When Cd₃MgSe₄ (R3m) is calculated with PBEsol, the lowest zone-center optical phonon frequency (negative if imaginary) is 27.56 cm^-1.
When LaLuFe2O6 (R32) is calculated with PBEsol (remark: doubtful), the volume is 10.7 Å3/atom.
We ran r²SCAN on foordite tin niobate (-1.2% uniaxial deformation along [100]) and found that its total energy per atom referenced to zero strain is 0.851 meV/atom and its applied uniaxial stress (σ > 0 for tension) is -1.738 GPa.
We ran r²SCAN on Tl₃H₂F (I4/mmm) and found that its hole effective mass mh* harmonically averaged over directions is 0.470 m_e.